Simulation summary

When MgY2GeO6 (R-3) is calculated with PBEsol, the atomic volume is 10.9 Å^3/atom.

When monoclinic SnAg5 (C2/m, no. 12) is calculated with PBEsol, the lowest zone-center optical phonon frequency (negative if imaginary) is 70.07 1/cm.

When tetragonal NiPt2CoFe2 (P4mm, no. 99) is calculated with PET-OMat-S (machine-learned potential), the atomic volume is 13.0 Å^3/atom.

We ran r2SCAN+rVV10 on V_Se^0 in triclinic MnAc2O2Se2 (P-1, no. 2) (28-atom host supercell) and found that its theoretical largest spacing between adjacent energy levels near the Fermi level is 0.920 eV and its theoretical electronic gap between occupied and empty levels is 0.798 eV.

We ran r2SCAN+SOC on C_Si in cubic Sc4Si3 (I-43d, no. 220) (1 in every 12 substituted) and found that its substitutional energy is 1.46 eV.

We ran PBEsol on V_F^0 (site 2 of 2) in orthorhombic Pd2RbF5 (Imma, no. 74) (32-atom host supercell) (remark: doubtful: the cell isn't fully relaxed) and found that its average DOS within approximately ±0.4 eV of the Fermi level is 0.448 states/eV per atom.

We ran r2SCAN on rhombohedral ZrHf2N2 (R3m, no. 160) and found that its average DOS within approximately ±0.4 eV of the Fermi level is 0.339 states/eV per atom.

When Fe_Pt in cubic PtRhSi (F-43m, no. 216) (1 in every 8 substituted) is calculated with MS-B86bl (remark: doubtful: it includes the strain energy of another functional's geometry), the substitutional energy is 1.56 eV.

When the tetragonal AuLaO (101) surface (P4/nmm, no. 129) (t_film = 10.6 Å) is calculated with r2SCAN, the surface energy is 0.70 J m⁻².

When rhombohedral V2Ta2PbO11 (R-3m, no. 166) is calculated with OFR2, the onset of the high-absorption region (α ≥ 10/μm) is 3.323 eV, the R at 589 nm is 18.15 %, the RI at 589 nm is 2.484, the Im(ñ) at 589 nm is 0.000, the RI at 193 nm is 1.849 and the Im(ñ) at 193 nm is 1.474.

We ran r2SCAN on Zn_Ga in orthorhombic GaAgSeTe (I212121, no. 24) (1 in every 8 substituted) and found that its cell length a is 6.043 angstrom, its b-axis length is 6.250 angstrom, its c-axis lattice parameter is 11.69 angstrom, its ⟨dNN⟩ (dopant site, 4-fold coordination) is 2.544 angstrom and its change in cell volume per atom is -0.372 %.

When V_S^0 (site 3 of 3) in monoclinic BaSbGaS4 (P21/m, no. 11) (28-atom host supercell) is calculated with PBEsol, the theoretical largest spacing between adjacent energy levels near the Fermi level is 1.750 eV and the theoretical electronic gap between occupied and empty levels is 1.750 eV.

We ran SOGGA on a film with its surfaces parallel to the (0001) planes of CuPd3 (≈9-Å-thick layer) and found that its E_vac − EF is 5.15 eV.

When Ga5Al2N5P2 (P1) is calculated with PBEsol+D3(BJ), the theoretical electronic gap between occupied and empty levels is 0.019 eV.

We ran r2SCAN+D3(BJ) on trigonal NbHfTe4 (P-3m1, no. 164) and found that its average DOS within approximately ±0.4 eV of the Fermi level is 0.435 states/eV per atom.

When tetragonal Ga4Ru5Mn (P4/mmm, no. 123) is calculated with PBEsol, the average DOS within approximately ±0.2 eV of the Fermi level is 0.726 states/eV per atom, the spin polarization near EF is 15.85 %, the G_VRH is 111.0 GPa, the isotropic Young's modulus in the Voigt–Reuss–Hill (VRH) scheme is 287.5 GPa, the elastic modulus C11 is 343.2 GPa and the elastic modulus C12 is 180.4 GPa.

We ran PBEsol on the rhombohedral SnNiSb (0001) surface (R-3m, no. 166) (t_film = 7.0 Å) and found that its E_vac − EF is 4.35 eV.

When Ta_i^0 in orthorhombic MoNbTa2Se8 (Imm2, no. 44) (24-atom supercell, elemental reference states) is calculated with r2SCAN+rVV10 (remark: doubtful: the cells may differ in a second way, such as a distortion that only some of them made, so their differences needn't come from the stated change), the formation energy E_f is -1.00 eV.

We ran r2SCAN on a neutral Mg vacancy (site 2 of 2) in Mg2PbMnO6 (R3) (40-atom cell) and found that its avg. 1NN radial relaxation around the defect (+ outward, − inward) is 0.142 angstrom and its maximum change in position of a host atom is 0.172 angstrom.

We ran PET-OMat-S (machine-learned potential) on the Heusler SnCuRh2 (110) surface (Fm-3m, no. 225) (t_film = 4.3 Å) and found that its surface energy is 1.49 J m⁻².

When tetragonal Pb5HfO8 (P-4b2, no. 117) (two widely spaced dopants) is calculated with DD-RSH-CAM+SOC, the theoretical largest spacing between adjacent energy levels near the Fermi level is 3.361 eV and the theoretical electronic gap between occupied and empty levels is 3.361 eV.

We ran r2SCAN on the orthorhombic SnKH (100) surface (Ama2, no. 40) (t_film = 14.0 Å) and found that its electron affinity is 2.82 eV.

We ran r2SCAN on trigonal Al6ZnAg3 (P-3m1, no. 164) and found that its average DOS within approximately ±0.4 eV of the Fermi level is 0.303 states/eV per atom.

We ran LDA on orthorhombic Ni11AsSi4 (Amm2, no. 38) (short dopant–dopant distance) (remark: doubtful: it includes the strain energy of another functional's geometry) and found that its energy of the pair relative to the two isolated defects is 0.233 eV.

When Ga2AlAsTe2S (Cm) is calculated with MACE-MPA-0 (machine-learned potential), the G_VRH is 19.30 GPa, the isotropic Young's modulus in the Voigt–Reuss–Hill (VRH) scheme is 48.56 GPa, the highest zone-center phonon frequency of the computed cell is 449.2 1/cm, the alloy formation enthalpy from the Cm parent compounds Ga2AlAsTe3 and Ga2AlAsS3 is -11.46 meV per atom, the Poisson's ratio (Voigt–Reuss–Hill average) is 0.258 and the speed of sound (longitudinal, polycrystalline) is 3.630 km/s.

We ran PBEsol on the (100) surface of LaNiRuGe2 (I-4m2) (12.2 Å film) and found that its theoretical band-gap energy is 0.00 eV.

We ran PBEsol on orthorhombic ScAsO4 (Cmcm, no. 63) and found that its bulk modulus B is 81 GPa.

When Al_Zn in trigonal Zn2SrP2 (P-3m1, no. 164) (1 in every 12 substituted) is calculated with AM05 (remark: doubtful: it includes the strain energy of another functional's geometry), the substitutional energy is 0.16 eV.

When the rhombohedral Y2SiSe (11-20) surface (R-3m, no. 166) (t_film = 8.1 Å) is calculated with LDA (remark: doubtful: it includes the strain energy of another functional's geometry), the surface energy is 1.45 J m⁻².

We ran HSE06 on Na_Ni in L10 PtNi (1 in every 16 substituted) (remark: doubtful: the run may have ended in a false, metastable or unconverged electronic or spin state) and found that its average DOS within approximately ±0.4 eV of the Fermi level is 0.326 states/eV per atom, its spin polarization near EF is -33.77 %, its total spin magnetic moment of the cell is 22.83 Bohr magnetons and its maximum local spin moment is 1.337 Bohr magnetons.

When a film with its surfaces parallel to the (10-10) planes of Ag5Pt (~13 Å thick ({11-20} of the parent hexagonal lattice)) is calculated with HISS, the average DOS within approximately ±0.2 eV of the Fermi level is 0.216 states/eV per atom.

We ran r2SCAN on TiTa (P4/nmm) and found that its theoretical band-gap energy is 0.00 eV.